{"compound": "BaCu2P2", "space_group": "I4/mmm", "method": "DFT (LDA)", "remark": "doubtful: it includes the strain energy of another functional's geometry", "formation energy per atom [eV per atom]": -0.59}
{"compound": "AsS", "space_group": "P-3m1", "method": "MS2", "remark": "doubtful: it includes the strain energy of another functional's geometry", "formation energy per atom [eV per atom]": -0.06, "measured": "AsS (realgar (β)): formation enthalpy -33.6 kJ/mol (298 K)"}